Computed values

PBE gives ScInN2 (space group P3m1) (remark: without LO-TO splitting) a highest zone-center phonon frequency of 549 cm-1.